a-SiO2 (4.1 Si-CH3/nm²), C atom (in C6H10; bonded to 2 C, and to Si of the surface) of reacted 3-hexyne (turned into C7H13 (with CH3 from the slab, on Si)), 0.69 nm⁻² coverage by r2SCAN ΔSCF on r2SCAN+rVV10 geometries (remark: its lab check passed, but had no case like this; one small patch, and a learned potential made the glass; other products may be lower) => E_B(C 1s) (adsorbate-free surface E_vac = 0, calibrated to one experimental line) 288.56 eV
the reaction RhCp(CO)2* → RhCp(CO)* + CO* on Rh(111) precovered with 3.8 NH per nm², 1.57 nm² cell by rev-vdW-DF2 => TS Rh···C distance (bond cleavage) 2.70 Å, modulus of the imaginary harmonic frequency of the transition structure on a rigid slab 70 1/cm, net Bader charge of the adsorbate at the transition state -0.19 e, ΔE_ZPE‡ for the forward reaction -0.01 eV
Co(0001) with adsorbed cyclo-C(CHC)CHCHCHCH by optB88-vdW//rev-vdW-DF2 (remark: the same calculation in rev-vdW-DF2 missed its lab check) => formation energy (reference species: CH4(g), H2(g)) 7.05 eV
cleavage of the ReF5–F bond in gas-phase ReF6 by B2GP-PLYP-D3(BJ)//ωB97X-D3(BJ) (remark: not checked against measurements) => bond dissociation energy D_0 3.97 eV
vacuum-separated HfO2 (001) slab containing 4 cation planes and constructed from the tetragonal structure (space group P42/nmc), indexed with a = 3.6 Å, b = 3.6 Å, c = 5.2 Å, no adsorbates by PBEsol on r2SCAN+rVV10 geometries (remark: not checked against measurements) => bulk energy of the parent phase with respect to monoclinic P21/c bulk 134.8 meV per cation
rutile TiO2 with 2 Y for Ti and 1 O vacancy in 8 formula units, lowest arrangement found, (001) film at +2% biaxial strain, space group Imm2, the ideal rutile cell's axes a ≤ b, single domain at 0 K and fixed strain by LDA (remark: the same calculation in r2SCAN+rVV10 missed its lab check; undoped rutile TiO2 comes out much too soft) => average total (electronic + ionic) dielectric constant 34.0, static out-of-plane permittivity 35.6, ε_s along a 33.1, static permittivity ε_b 33.2, static dielectric constant along c 35.6
otherwise clean Si(001)-2×1 with in-plane strain ε∥ = +3.0%, reaction BH2* → BH* + H* (decomposition of an adsorbed fragment; the group's H moves to a surface Si atom that is three or more bonds from its site, and its B atom bonds to a surface Si atom that is two bonds from its site) at the two atoms of one dimer (Si-BH2 and Si-H), 2.51 nm² simulation cell by r2SCAN+rVV10 (remark: this method missed its lab check on barriers; a bare dimer is flat rather than buckled in some state; a spin crossing wasn't calculated; its electronic state is in doubt; on this stretched face a flat dimer may be lower; the surface rearranged as it relaxed) => reverse activation energy 2.62 eV
fluorinated β-Ga2O3(010), with 2.9 terminal F and 8.7 bridging F per nm², surface Ga atom (bonded to 3 O and F; 3.0 Å below the surface's top heavy atom; one of 4 alike) by r2SCAN+rVV10 (remark: the surface is metastable, as it has a lower form) => shortest Ga–O bond length 1.80 Å, maximum Ga–O bond length 1.84 Å, internuclear distance of the gallium-fluorine bond 1.83 Å
Σ3 [1-10] (7 7 -11)/(-5 -5 13) asymmetric tilt boundary in fcc copper by r²SCAN (remark: a lower structure may exist) => shortest Cu-Cu contact 2.39 Å
pristine NiAl(110), I atom (bonded to Si, and to Ni of the surface) of intact adsorbed SiI4, 1.08 nm⁻² coverage by RPBE ΔSCF on r2SCAN+rVV10 geometries (remark: its lab check passed, but had no case like this; at best metastable, as a reacted form is lower) => BE(I 3d5/2) relative to the Fermi edge with single-line experimental calibration 620.18 eV
orthorhombic sodium silicide NaSi6 (Cmcm), structure optimized with r2SCAN, axes chosen so that c > b > a by PBEsol + Boltzmann transport with a constant mean free path (remark: not checked against measurements) => transverse Lorentz-force magnetoresistance Δρ/ρ (mean over three axes, B × MFP = 100 T nm) 0.94 %, transverse Lorentz-force magnetoresistance Δρ/ρ (mean over three axes, B × MFP = 1000 T nm) 39 %, three-axis-averaged longitudinal orbital magnetoresistance at Bλ = 100 T·nm 0.49 %, three-axis-averaged longitudinal orbital magnetoresistance at Bλ = 1000 T·nm 21 %
gas-phase dissociation BMe2(NHtBu) → BMe2 + NHtBu by PBE0-D3(BJ)//ωB97X-D3(BJ) (remark: not checked against measurements) => bond dissociation energy D_0 5.33 eV
ZnInGaO4 (R3m), Hf on Zn's site, ordered model, charge +2 by GGA-PBEsol (remark: its small supercell probably lowers the symmetry) => Hf-O bond length (3 nearest O atoms) 1.98 Å, longitudinal force constant Φ_L(Hf–O) for the 3 O atoms nearest to Hf 15.6 eV/Å², Hf–O distance (4th nearest O atom) 1.98 Å, bond-stretching force constant k between Hf and its 4th closest O atom 13.6 eV/Å², Hf–O distance (5th nearest O atom) 2.30 Å, bond-stretching force constant k between Hf and its 5th closest O atom 1.1 eV/Å²
titanium–iridium neutral-atom pair in isolation, lowest state found, E(AB) − E(A) − E(B) by scalar-relativistic Hartree-Fock (remark: not checked against measurements) => E_int at R = 0.7 Å 685.5 eV, E_int at R = 0.8 Å 391.8 eV, E_int at R = 0.9 Å 230.0 eV
the second transition state in the aqueous cleavage of the Si-N bond of Si(NH2)2(OH)-NH2 (a cluster model of silicon nitride) by OH⁻, 3 further explicit waters, etchant at 1 mol/L, associative path; at this point: H transfer by ωB97M-V/SMD//B3LYP-D4 => Si-N Wiberg bond order (bond to the leaving group) 0.57, partial charge on the central Si from IAO population analysis 1.75 e, IAO charge q(N) of the leaving atom -0.88 e
hexagonal intermetallic BaAu2 (P6/mmm), r2SCAN-optimized geometry by HSE => ballistic conductance per unit area across the (0001) plane 0.209 ×10¹⁵ S/m², ballistic conductance per unit area across the (10-10) plane 0.340 ×10¹⁵ S/m², ballistic conductance per unit area across the (11-20) plane 0.340 ×10¹⁵ S/m², ballistic conductance per unit area across the (10-11) plane 0.309 ×10¹⁵ S/m²
GaSe/Ga2Se3 heterobilayer with polar α-In2Se3-type Ga2Se3, 1×1 overlayer on a 1×1 polar substrate strained to fit, tetrahedral side up, substrate P↑ (toward GaSe) by r2SCAN+rVV10 (remark: not checked against measurements) => valence band offset (GaSe VBM minus polar-layer VBM) -0.871 eV, GaSe VBM with respect to the vacuum level below the polar layer -7.185 eV
Al2O3 on GaN(0001), Ga atom (bonded to 4 N at 1.95 to 1.97 Å; 3.7 Å from the defect's centre; 1.6 Å into the GaN from the interface at the N face (000-1) of GaN) at interstitial H (charge +1; 2.3 Å into the GaN from the interface at the N face (000-1) of GaN) in a stack by PBEsol ΔSCF on HSE06 geometries (remark: atoms' shifts narrowly missed their lab check; one small model of the interface; the glass has partly ordered) => Ga 2p core-level shift (CLS) from the mean binding energy inside the GaN in the absence of the defect 0.56 eV, initial-state Ga 2p CLS vs. the mean line of the defect-free GaN interior 0.47 eV, screening contribution to the Ga 2p core-level shift, referenced to the average inside the GaN without the defect 0.09 eV
the gas-phase reaction La(C5Me5)3 → La(C5Me5)2 + C5Me5 by r2SCAN-D4//PBE0-D3(BJ) (remark: not checked against measurements; the functionals disagree widely) => DH_298 (bond dissociation enthalpy) 261.0 kJ mol⁻¹
an isolated pair of neutral Al and Sb atoms, lowest electronic state found, the interaction energy over the bare nuclei's repulsion by scalar-relativistic r2SCAN (remark: not checked against measurements) => screening function at r = 2 Å 3.71e-05, screening function at r = 2.2 Å -0.000302, screening function at r = 2.4 Å -0.000470
P63mc ZnO containing 1.2×10²¹ cm⁻³ of H_O substitutional defects (2.78% of O sites), neutral dopant in a 3m configuration, repeated periodically, cell clamped at the dopant-free r2SCAN lattice, SO coupling ignored by LAK on r2SCAN geometries (remark: the same calculation in HSE06 missed its lab check; another form is close in energy, and other methods may prefer it) => ε_F − ε_v 2.632 eV, increase in the optical gap ΔE_g,opt 1.305 eV, m*_opt (electrons) 0.544 m0, intraband plasma frequency 1.73 eV
gas-phase dissociative electron attachment e⁻ + PdH(acac) → Pd(acac) + H⁻, acac: acetylacetonato by B2GP-PLYP-D3(BJ)//ωB97X-D3(BJ) (remark: not checked against measurements) => 0 K thermochemical limit for the reaction 1.71 eV
SiI* → I* + Si* on the Si-terminated (10-12) surface of NbSi2 by harmonic transition-state theory on rev-vdW-DF2 (remark: this method missed its lab check on barriers; a pose with a barely broken bond is lower; the saddle is mainly another motion than the bond's breaking) => log10 k_f(200 °C) in s⁻¹ 7.9, log10 k_f(300 °C) in s⁻¹ 8.6, log10 k_f(400 °C) in s⁻¹ 9.2
Al(CH3)2ClI* → Al(CH3)ClI* + CH3* on Al-terminated γ-TiAl(110) by RPBE//rev-vdW-DF2 => intrinsic activation energy of the surface step, from the adsorbed reactant 1.25 eV
rhombohedral Sb2Te3 (R-3m), S at the Te position, Wyckoff position 6c, 3-fold coordinated by Sb, mean distance 3.00 Å, elemental reservoirs by HSE (remark: an unsure finite-size correction; not checked against measurements) => defect formation energy E^f for a mid-gap Fermi level 0.11 eV, thermodynamically stable charge state at E_F = E_VBM + E_g/2 0.00 e, formation energy E_f of the defect with charge 0 for a Fermi level at the top of the valence band 0.11 eV
zinc-blende GaAs, B at the As position, Δμ_i = 0 for all elements, relative to the elemental phases by rev-vdW-DF2 with HSE06 band edges (remark: not checked against measurements) => defect formation energy E^f for a mid-gap Fermi level 1.91 eV, thermodynamically stable charge state at E_F = E_VBM + E_g/2 -2 e
magnesium–strontium neutral-atom pair in isolation, lowest state found, E(AB) − E(A) − E(B) by scalar-relativistic MP2 (remark: not checked against measurements) => E_int at R = 2.2 Å 4.165 eV, E_int at R = 2.4 Å 2.859 eV, E_int at R = 2.6 Å 1.853 eV, E_int at R = 2.8 Å 1.116 eV, E_int at R = 3 Å 0.633 eV, E_int at R = 3.25 Å 0.274 eV
Cl in bcc Mo (at the Σ7 (321)[-111] STGB), interstitial site, solute coverage 2.69 atoms/nm² by LAK + Landauer transport (remark: the same calculation in r2SCAN missed its lab check on pure metals' clean boundaries; may not be converged) => change in specific resistance relative to the clean grain boundary 0.383 fΩ m², resistance–area product (RA) 1.19 fΩ m², mean electron reflection probability 57.6 %, G/A (Landauer) 0.4856 ×10¹⁵ S/m²
TaSi2 (P6222), Ge on Ta's site by RPBE on r2SCAN geometries (remark: not checked against measurements) => dissolution energy of Ge with elemental bulk Ge and Ta as reference states 4.59 eV
gas-phase addition pathway from MoO2I2 + HCHO to Mo(HCOO)(OH)I2 by CCSD(T)//ωB97X-D3(BJ) (remark: not checked against measurements; its basis overbinds saddles with such heavy atoms, so the barrier is probably too low) => singlet TS enthalpy at 298 K with respect to the isolated reactants (step 2 of 2) 201.5 kJ mol⁻¹
clean W(110) surface, reaction Hf(MeCp)2Me(OMe) → C14H19HfO* + H* (by C-H scission; Hf(MeCp)2Me(OMe) = methoxo(methyl)bis(methylcyclopentadienyl)hafnium) at a full inhibitor layer of ethanol (bound by EtOH → C2H5O* + ½ H2; 6.7 per nm²), 1.48 nm² periodic slab model by r2SCAN+rVV10 (remark: an unconfirmed saddle; its electronic state is in doubt; the inhibitors move aside, over an unknown barrier) => partial charge of the reacting C atom at the transition state from Bader analysis 0.56 e, partial charge of the reacting H atom at the transition state from Bader analysis -0.32 e
gaseous MoO(NMe2)2⁺, doublet, cation of: bis(dimethylamido)oxomolybdenum by ωB97X-D3(BJ) => r(Mo-O) 1.645 Å, Mo–N interatomic distance (central atom to ligand) 1.880 Å, angle between two Mo–N bonds 128 °, angle between the Mo–N and Mo–O bonds 116 °